Computed values

| Compound | Theory | Result |
|---|---|---|
| F–Si(NH)–O–Si–CH3 dimers at +1% strain | DFT-PBE | sum of the strain and steric energies 0.72 eV per dimer |
| F–Si–Si–CH3 dimers at +1% strain | DFT-PBE | sum of the strain and steric energies 0.16 eV per dimer |
| surface with Br-Si-O-Si-F dimer units | DFT-PBE | sum of the strain and steric energies 0.16 eV per dimer; ionisation potential 5.77 eV |
| H₂N–Si–NH–Si–Br dimer under +1.5% strain | DFT-PBE | sum of the strain and steric energies 0.27 eV per dimer; ionisation potential 4.63 eV |
| H3CO–Si–CH2–Si(O)–OH dimers | DFT-PBE | sum of the strain and steric energies 0.88 eV per dimer; ionisation potential 4.10 eV |
| H₃C–Si(CH₂)–NH–Si–H surface dimer at a strain of +1.5% | DFT-PBE | sum of the strain and steric energies 1.41 eV per dimer; ionisation potential 3.63 eV |
| NC–Si–Si–F dimer with S inserted into the dimer bond | DFT-PBE | sum of the strain and steric energies 0.72 eV per dimer |
| Si(O)–CH₂–Si dimer capped with fluorine on the left and chlorine on the right at +2% strain | DFT-PBE | sum of the strain and steric energies 0.96 eV per dimer; ionisation potential 5.33 eV |